Compound	Space group	Case	Functional	Result
Th2Re5Si5	Amm2	-	r2SCAN	V/N 17.4 Å³/atom
Sc2CoNiGa2 intermetallic	P2_1/m	non-spin-polarized	PBE	bulk modulus B 113 GPa
Rb2CuP (rubidium copper phosphide)	Cmcm	-	r2SCAN	calculated electronic band gap 1.35 eV
K2LaBiSe4 (potassium lanthanum bismuth selenide)	C2	-	r²SCAN+rVV10	V/N 31.0 Å³/atom
YAu9 intermetallic	C2/m	-	r2SCAN	calculated density 16.78 g/cm3; E_hull (compound itself excluded from the hull) 25 meV/atom; cohesive energy 3.78 eV/atom; total density of states (TDOS) at E_F 0.30 per eV per atom
CoFeO3 (cobalt iron oxide)	R3c	-	r2SCAN	max. atomic moment 3.71 μ_B; magnetisation μ_0M 0.00 T; E(lowest non-FM order) − E(FM) -211 meV per magnetic atom
Th3B2C3	P2/m	-	PBEsol	ΔE_f -0.42 eV/atom
Ca3FeIrO6 (calcium iron iridium oxide)	R-3c	-	r2SCAN	max. atomic moment 3.81 μ_B; magnetisation μ_0M 0.00 T; E(lowest non-FM order) − E(FM) -2 meV per magnetic atom
Cs4RbGdTe4 (cesium rubidium gadolinium telluride)	I222	-	PBE	calculated density 3.69 g/cm3; E_hull (compound itself excluded from the hull) 34 meV/atom; cohesive energy 2.85 eV/atom
ZnSrSi2O6	I4/m	-	PBE	ΔE_f -2.56 eV/atom
SrTa2O6	Pbam	-	r2SCAN	ΔE_f -3.27 eV/atom
AgGa3Te5 (silver gallium telluride)	P1	-	HSE06	magnetic moment 0.00 μB/atom